Calculated properties

With r²SCAN, we obtain for NiScP (Pnma, orthorhombic) a mass density of 5.39 g/cm^3, a cohesive energy of the solid of 5.30 eV/atom and a N(EF) of 0.05 per eV per atom.
With r²SCAN, we obtain for BiRhLa (Pnma, orthorhombic) a mass density of 10.09 g/cm^3, an E_hull (compound itself excluded from the hull) of 36 meV atom⁻¹, a cohesive energy of the solid of 4.75 eV/atom and a N(EF) of 0.88 per eV per atom.